Simulation summary

## corundum (alumina), C_Al-F_O complex, charge +2, C1 symmetry, atom: the defect's F, with 3 Al as neighbours
r²SCAN results
largest eigenvalue of the on-site force-constant matrix (all other atoms held fixed): 15.4 eV/Å²
second-largest eigenvalue of the single-atom Hessian (all other atoms frozen): 9.39 eV/Å²
on-site force constant along the softest direction (all other atoms fixed): 6.59 eV/Å²

## diamond cubic Si (Fd-3m), N on Si's site next to interstitial O, charge 0, C1 symmetry, atom: the defect's O, with 2 Si as neighbours
r²SCAN results
largest eigenvalue of the on-site force-constant matrix (all other atoms held fixed): 55.2 eV/Å²
second-largest eigenvalue of the single-atom Hessian (all other atoms frozen): 5.50 eV/Å²
on-site force constant along the softest direction (all other atoms fixed): 2.17 eV/Å²

## beta-Si3N4 (P63/m), P on Si's site, charge -1, Cs symmetry, atom: the defect's P, with 3 N as neighbours
r²SCAN results
remark: further local modes may be missing
largest eigenvalue of the on-site force-constant matrix (all other atoms held fixed): 31.9 eV/Å²
second-largest eigenvalue of the single-atom Hessian (all other atoms frozen): 22.3 eV/Å²
on-site force constant along the softest direction (all other atoms fixed): 19.4 eV/Å²

## alpha-quartz SiO2 (P3221), C on Si's site next to N on O's site, charge -1, C1 symmetry, atom: the defect's C, with 1 N and 3 O as neighbours
r²SCAN results
remark: the structure may be metastable in r2SCAN
largest eigenvalue of the on-site force-constant matrix (all other atoms held fixed): 51.0 eV/Å²
second-largest eigenvalue of the single-atom Hessian (all other atoms frozen): 27.9 eV/Å²
on-site force constant along the softest direction (all other atoms fixed): 20.8 eV/Å²

## baddeleyite (zirconia), C_O-C_O complex, charge +4, at a 3-fold site of O, C1 symmetry, atom: one of the defect's two C, with 1 C, 4 Zr and 5 O as neighbours
r²SCAN results
largest eigenvalue of the on-site force-constant matrix (all other atoms held fixed): 61.9 eV/Å²
second-largest eigenvalue of the single-atom Hessian (all other atoms frozen): 10.3 eV/Å²
on-site force constant along the softest direction (all other atoms fixed): 9.12 eV/Å²

## 4H-silicon carbide, B_Si-V_C complex, 4H polytype, charge +1, C3v symmetry, atom: the defect's B, with 3 C as neighbours
r²SCAN results
largest eigenvalue of the on-site force-constant matrix (all other atoms held fixed): 22.8 eV/Å²
second-largest eigenvalue of the single-atom Hessian (all other atoms frozen): 22.4 eV/Å²
on-site force constant along the softest direction (all other atoms fixed): 14.9 eV/Å²

## bixbyite indium oxide (Ia-3, cubic), F_O-N_O complex, charge 0, C1 symmetry, atom: the defect's F, with 4 In and 2 O as neighbours
r²SCAN results
largest eigenvalue of the on-site force-constant matrix (all other atoms held fixed): 9.71 eV/Å²
second-largest eigenvalue of the single-atom Hessian (all other atoms frozen): 4.91 eV/Å²
on-site force constant along the softest direction (all other atoms fixed): 3.67 eV/Å²

## monoclinic InGaZnO4 (IGZO) (P2/m, monoclinic), Si_Ga-O_i complex, Ga and Zn ordered in rows, charge +1, C1 but nearly Cs symmetry, atom: the defect's Si, with 5 O as neighbours
r²SCAN results
largest eigenvalue of the on-site force-constant matrix (all other atoms held fixed): 37.1 eV/Å²
second-largest eigenvalue of the single-atom Hessian (all other atoms frozen): 36.7 eV/Å²
on-site force constant along the softest direction (all other atoms fixed): 27.1 eV/Å²

## zinc-blende SiGe (F-43m, cubic), H_i-H_i complex, an ordered alloy, charge 0, C2v symmetry, atom: one of the defect's two H, with 1 H as neighbours
r²SCAN results
largest eigenvalue of the on-site force-constant matrix (all other atoms held fixed): 29.0 eV/Å²
second-largest eigenvalue of the single-atom Hessian (all other atoms frozen): 0.99 eV/Å²
on-site force constant along the softest direction (all other atoms fixed): 0.74 eV/Å²
harmonic ZPE(H) − ZPE(D): 53 meV

## wurtzite aluminum nitride, B_Al-H_i complex, charge +1, Cs symmetry, atom: the defect's H, with 1 N as neighbours
r²SCAN results
largest eigenvalue of the on-site force-constant matrix (all other atoms held fixed): 43.5 eV/Å²
second-largest eigenvalue of the single-atom Hessian (all other atoms frozen): 1.66 eV/Å²
on-site force constant along the softest direction (all other atoms fixed): 1.33 eV/Å²
harmonic ZPE(H) − ZPE(D): 82 meV

## monoclinic gallium oxide, C_O-C_O complex, charge +2, at a 3-fold site of O, C1 symmetry, atom: the other of the defect's two C, with 1 C and 1 Ga as neighbours
r²SCAN results
largest eigenvalue of the on-site force-constant matrix (all other atoms held fixed): 86.0 eV/Å²
second-largest eigenvalue of the single-atom Hessian (all other atoms frozen): 7.38 eV/Å²
on-site force constant along the softest direction (all other atoms fixed): 5.31 eV/Å²

## wurtzite GaN (P63mc), Be on Ga's site next to O on N's site, charge 0, C3v symmetry, atom: the defect's O, with 3 Ga and 1 Be as neighbours
r²SCAN results
largest eigenvalue of the on-site force-constant matrix (all other atoms held fixed): 15.1 eV/Å²
second-largest eigenvalue of the single-atom Hessian (all other atoms frozen): 15.0 eV/Å²
on-site force constant along the softest direction (all other atoms fixed): 6.32 eV/Å²

## rutile titanium dioxide (P4_2/mnm, tetragonal), H_i-H_i complex, charge +2, C1 symmetry, atom: the other of the defect's two H, with 1 O and 1 Ti as neighbours
r²SCAN results
remark: the perfect host has unstable modes in r2SCAN
largest eigenvalue of the on-site force-constant matrix (all other atoms held fixed): 43.1 eV/Å²
second-largest eigenvalue of the single-atom Hessian (all other atoms frozen): 4.06 eV/Å²
on-site force constant along the softest direction (all other atoms fixed): 1.99 eV/Å²
harmonic ZPE(H) − ZPE(D): 92 meV

## cubic gallium arsenide, Be_Ga center, charge -1, Td symmetry, atom: the defect's Be, with 4 As as neighbours
r²SCAN results
largest eigenvalue of the on-site force-constant matrix (all other atoms held fixed): 6.81 eV/Å²
second-largest eigenvalue of the single-atom Hessian (all other atoms frozen): 6.81 eV/Å²
on-site force constant along the softest direction (all other atoms fixed): 6.80 eV/Å²

## monoclinic hafnium oxide, Si_Hf-Li_i complex, charge -1, C1 symmetry, atom: the defect's Li, with 5 O, 1 Si and 4 Hf as neighbours
r²SCAN results
largest eigenvalue of the on-site force-constant matrix (all other atoms held fixed): 9.17 eV/Å²
second-largest eigenvalue of the single-atom Hessian (all other atoms frozen): 5.74 eV/Å²
on-site force constant along the softest direction (all other atoms fixed): 5.06 eV/Å²

## cubic scandium oxide (Ia-3, cubic), Mg_Sc-N_O complex, charge +2, C1 symmetry, atom: the defect's N, with 1 O, 1 Mg and 2 Sc as neighbours
r²SCAN results
largest eigenvalue of the on-site force-constant matrix (all other atoms held fixed): 55.6 eV/Å²
second-largest eigenvalue of the single-atom Hessian (all other atoms frozen): 5.18 eV/Å²
on-site force constant along the softest direction (all other atoms fixed): 2.31 eV/Å²

## sinoite (disilicon dinitride oxide), C_N-H_i complex, charge 0, C1 symmetry, atom: the defect's H, with 1 C as neighbours
r²SCAN results
largest eigenvalue of the on-site force-constant matrix (all other atoms held fixed): 30.6 eV/Å²
second-largest eigenvalue of the single-atom Hessian (all other atoms frozen): 3.78 eV/Å²
on-site force constant along the softest direction (all other atoms fixed): 3.50 eV/Å²
harmonic ZPE(H) − ZPE(D): 86 meV

## CaF2 (Fm-3m), O on F's site next to a vacancy of F, charge 0, C2v symmetry, atom: the defect's O, with 4 Ca as neighbours
r²SCAN results
largest eigenvalue of the on-site force-constant matrix (all other atoms held fixed): 12.5 eV/Å²
second-largest eigenvalue of the single-atom Hessian (all other atoms frozen): 8.54 eV/Å²
on-site force constant along the softest direction (all other atoms fixed): 7.58 eV/Å²

## rutile SnO2 (P42/mnm), vacancy of Sn next to interstitial H, charge -3, C1 but nearly Cs symmetry, atom: the defect's H, with 1 O as neighbours
r²SCAN results
remark: further local modes may be missing
largest eigenvalue of the on-site force-constant matrix (all other atoms held fixed): 42.7 eV/Å²
second-largest eigenvalue of the single-atom Hessian (all other atoms frozen): 4.08 eV/Å²
on-site force constant along the softest direction (all other atoms fixed): 0.38 eV/Å²
harmonic ZPE(H) − ZPE(D): 84 meV

## germanium-I, N_Ge-H_i complex, at the measured lattice, charge 0, C3v symmetry, atom: the defect's H, with 1 N as neighbours
r²SCAN results
largest eigenvalue of the on-site force-constant matrix (all other atoms held fixed): 24.5 eV/Å²
second-largest eigenvalue of the single-atom Hessian (all other atoms frozen): 4.19 eV/Å²
on-site force constant along the softest direction (all other atoms fixed): 4.19 eV/Å²
harmonic ZPE(H) − ZPE(D): 83 meV

## diamond (carbon), B_C-H_i complex, charge 0, C1 but nearly Cs symmetry, atom: the defect's B, with 1 H and 4 C as neighbours
r²SCAN results
largest eigenvalue of the on-site force-constant matrix (all other atoms held fixed): 50.1 eV/Å²
second-largest eigenvalue of the single-atom Hessian (all other atoms frozen): 48.5 eV/Å²
on-site force constant along the softest direction (all other atoms fixed): 22.3 eV/Å²

## HfSiO4 (I41/amd), P on Si's site next to interstitial H, charge -2, C1 symmetry, atom: the defect's H, with 2 Si as neighbours
r²SCAN results
remark: the structure may be metastable in r2SCAN
largest eigenvalue of the on-site force-constant matrix (all other atoms held fixed): 15.3 eV/Å²
second-largest eigenvalue of the single-atom Hessian (all other atoms frozen): 6.90 eV/Å²
on-site force constant along the softest direction (all other atoms fixed): 3.76 eV/Å²
harmonic ZPE(H) − ZPE(D): 79 meV